the gas-phase dissociation PH2(OtBu) → PH(OtBu) + H was studied in CCSD(T)//ωB97X-D3(BJ) (remark: not checked against measurements), where its bond strength (BDE, 0 K) equals 3.24 eV.

Within B2GP-PLYP-D3(BJ)//ωB97X-D3(BJ), the reaction MnCl(CO)$_{4}$(g) + e⁻ → MnCl(CO)$_{3}$⁻(g) + CO⁺(g) + e⁻ (remark: not checked against measurements; the double hybrid and the other functionals disagree; spin-contaminated) is found to have a reaction threshold energy from thermochemistry at 0 K of 13.86 eV.

The reaction O(surface) + 2 HBr(g) → 2 Br(surface) + H2O(g) on bromine-modified amorphous InGaZnO$_{4}$ (bare starting surface, 0.9 substitutions/nm², each replacing one O with 2 Br) (lateral cell area of 1.16 nm²) was studied in rev-vdW-DF2//r2SCAN+rVV10 (remark: not checked against measurements; one patch of a glass that a learned potential made), where its cumulative average reaction energy up to this coverage, starting from zero equals -3.06 eV.

Within r2SCAN, heavily cerium-doped β-Ga$_{2}$O$_{3}$ (C2/m) with dopants occupying 8.33% of the gallium sites (3.2×10²¹ atoms/cm³) (periodic array of neutral dopants, site beside 6 O, at the undoped r2SCAN lattice) (remark: not checked against measurements; dopant states pin the Fermi level, so the carrier count is an estimate) is found to have a Δ$_{SOC}$(E$_{F}$ − E$_{C}$) for the undoped host with rigid bands at the same electron concentration n of 0.000 eV.

Within HISS, interstitial H in amorphous In-Ga-Zn oxide (In:Ga:Zn = 5:1:6) (162-atom sample no. 3, Fermi level at the conduction band minimum, against ½H2) (remark: a learned potential made the glass; not checked against measurements; includes a lasting rearrangement of the glass) is found to have a formation energy of a hydroxyl with two nearby trapped electrons at the most stable site in charge state -1 of 0.07 eV.

Within r2SCAN+rVV10 on r2SCAN geometries, interstitial Co in amorphous TiO$_{2}$ (q = +2 e, Fermi level in mid-gap, arithmetic mean over the global-minimum sites of the cells) (remark: not checked against measurements; a learned potential made the glass) is found to have a formation energy in the Co-rich limit (bulk Co reference) of -1.97 eV and a solution energy relative to an isolated Co atom of -6.86 eV.

Within PBEsol on rescaled r2SCAN geometries, an additional H atom in a-Pd$_{78}$Cu$_{6}$Si$_{16}$ (ensemble average over cells, no zero-point contribution) (remark: the same calculation in r2SCAN missed its lab check on diffusion barriers; for H in metallic glasses such barriers are mostly above the measured ones; a learned potential made the glass) is found to have a permeation activation energy (per atom, referenced to gas-phase H$_{2}$) of -0.04 eV.

Within RPBE//rev-vdW-DF2, TiBr adsorbed on Si-terminated C54 TiSi$_{2}$(111) with 8.8 × 10¹⁴ atoms/cm² of predeposited Si (simulation cell of 1.36 nm² in the surface plane) (remark: the same calculation in rev-vdW-DF2 missed its lab check on clean surfaces) is found to have a ΔE$_{f}$ (vs. Ti(s), HBr(g), H$_{2}$(g)) of -2.24 eV and an adsorption energy relative to that on the clean surface (positive = destabilized) of 0.00 eV.

CH$_{3}$ on Rh(111) in the presence of preadsorbed acac (1.3 ligands/nm²) (1.57 nm² cell, acac: acetylacetonate) was studied in RPBE//rev-vdW-DF2 (remark: the same calculation in rev-vdW-DF2 missed its lab check on clean surfaces; the clean surface's cell may differ in width), where its adsorption energy relative to that on the clean surface (positive = destabilized) equals 0.08 eV.

The v$_{Zn}$–Cu$_{Zn}$ complex in wurtzite zinc monoxide [P6$_{3}$mc] (charge +1, spin 2, about C1 symmetry, nucleus: Cu with 4 O at 1.82 to 1.94 Å, part of the defect and with the most spin) was studied in HSE06 (remark: transition-metal guests' couplings missed their lab check; the ground state is unsure; sensitive to the k-mesh; much of the isotropic part may be the PAW potential's error; the orbital term is left out, and may be large), where its ⁶³Cu HFC principal component of least magnitude equals -91.5 MHz, its middle-magnitude principal ⁶³Cu HFCC equals -121 MHz, its largest-magnitude principal ⁶³Cu HFCC equals -165 MHz and its ⁶³Cu Fermi contact term due to core polarisation equals -73.8 MHz.

Within PBEsol, orthorhombic Pca2_1 ZrO$_{2}$:Al (6.25% of cation sites) with compensating vacancies on 1.56% and additional uncompensated vacancies on 3.12% of the O sites (unstressed, disorder represented by a single Zr$_{30}$Al$_{2}$O$_{61}$ quasirandom cell) (remark: not checked against measurements) is found to have a cell length a of 5.229 Å, a b-axis lattice parameter of 5.025 Å and a cell length c of 5.034 Å.

A Ga atom (bonded to 4 O at 1.81 to 1.91 Å) in a-InGaZnO (In:Ga:Zn = 4:1:1) (quenched sample no. 2, free of defects) was studied in r2SCAN (remark: such values missed their lab check; a learned potential made the glass), where its ⁷¹Ga quadrupolar coupling constant C_Q equals 17.3 MHz and its EFG asymmetry parameter η equals 0.80.